reaction MoH2(EtCp)2* → MoH(EtCp)2* + H* on Mo(110) precovered with 9.1 O per nm², 1.75 nm² cell by rev-vdW-DF2 (remark: this method missed its lab check on clean surfaces' barriers) => E_TS − E(gas-phase reactant) -3.30 eV, coverage-induced shift of the transition-state energy from its clean-surface value, both relative to the gas phase 1.32 eV
bond-breaking step HCOOH* → HCOO* + hydrogen adatom on ruthenium (0001) with a preadsorbed PF3 density of 2.9 nm⁻², 1.02 nm² cell by rev-vdW-DF2 (remark: this method missed its lab check on clean surfaces' barriers; any barrier to entering the layer is left out) => E_TS − E(gas-phase reactant) -0.60 eV